According to DFT (PBEsol), Ta5In3 (Cmmm) has a volume per atom of 18.6 A^3/atom.
According to DFT (r2SCAN), CaBa<sub>2</sub>O<sub>3</sub> (Immm) has a volume per atom of 18.7 A^3/atom.
According to DFT (LDA), ordered Si<sub>0.5</sub>Ge<sub>0.5</sub> (Pmna) has a volume per atom of 20.6 A^3/atom.
According to mBEEF, ordered Sr<sub>0.5</sub>Ca<sub>0.5</sub>PdO<sub>3</sub> (Amm2) has a volume per atom of 11.9 A^3/atom.